Calculated properties

formula & space group & theory & formation energy from the elements [eV per atom] \\
\hline
HfTiS4 & P-3m1 & r2SCAN+D4 & -1.64 \\
NaLi2Au4 & I4/mmm, tetragonal & r2SCAN & -0.38 \\
Zr2TiCu3 & R-3m, rhombohedral & r2SCAN & -0.08 \\
NaLaRhH6 & F-43m, cubic & r2SCAN+rVV10 & -0.55 \\
HgZrO3 & C2/m, monoclinic & r2SCAN+D4 & -2.39 \\
NaCdSb & Pnma, orthorhombic & optB86b-vdW & -0.33 \\
KGaSbH & P3m1 & HSE06 & -0.39 \\
AlGeSe & P-3m1, trigonal & HSE06+D3 & -0.54 \\
KBiO2 & C2/c, monoclinic & rev-vdW-DF2 & -1.50 \\
YBeSi3 & I4mm, tetragonal & r2SCAN & -0.13 \\
CsHgSb & P63/mmc, hexagonal & r2SCAN+rVV10 & -0.48 \\
alpha-Zn2V2O7 & C2/c & r2SCAN & -2.24 \\